DFT results

Sb2Se2S (Pnma, #62) / r2SCAN+rVV10 (remark: no self-trapped carrier was found) / hole self-trapping energy: 0.00 eV
Pb2Ti3O8 (C2/m, #12) / r2SCAN+rVV10 (remark: no self-trapped carrier was found) / hole self-trapping energy: 0.00 eV
Zn2AlO2N (Imm2, #44) / r2SCAN (remark: no self-trapped carrier was found) / hole self-trapping energy: 0.00 eV
LuBiS3 (Pnma, #62) / r2SCAN (remark: no self-trapped carrier was found) / hole self-trapping energy: 0.00 eV
B2O3-II / r2SCAN / hole self-trapping energy: 1.016 eV / depth of the hole polaron level: 2.67 eV
NaGe2N3 (Cmc21, #36) / r2SCAN+rVV10 / hole self-trapping energy: 0.41 eV / depth of the hole polaron level: 1.18 eV
LiZnN (F-43m) / r2SCAN (remark: no self-trapped carrier was found) / hole self-trapping energy: 0.00 eV
ErZnAsO (P4/nmm, #129) / r2SCAN (remark: no self-trapped carrier was found) / hole self-trapping energy: 0.00 eV
Cd2ZnS3 (Imm2, #44) / r2SCAN+rVV10 (remark: no self-trapped carrier was found) / hole self-trapping energy: 0.00 eV
CsSc(SeO3)2 (P63, #173) / r2SCAN+rVV10 / hole self-trapping energy: 0.846 eV / depth of the hole polaron level: 2.05 eV
ordered Mg0.5Hg0.5Se (P-4m2, #115) / r2SCAN+rVV10 (remark: no self-trapped carrier was found) / hole self-trapping energy: 0.00 eV
CuPt-ordered Ga0.5Al0.5As / r2SCAN+rVV10 (remark: no self-trapped carrier was found) / hole self-trapping energy: 0.00 eV